Calculated properties

With HSE06 ΔSCF, we obtain for an added Sb atom (bonded to 1 O at 2.02 Å and 2 Si at 2.61 to 2.62 Å; 0.1 Å into the Si from the interface) at a Si dangling bond (backed by two Si and one O) with Sb in place of the Si (charge 0; 0.1 Å into the Si from the interface) in a stack of HfO2 film on the Si(001) substrate (remark: atoms' shifts narrowly missed their lab check; one small model of the interface) a difference of the Sb 3d binding energy from that of gaseous SbH3 (the solid's counted from the valence band maximum of Si, and the gas's from the vacuum level) of -7.11 eV.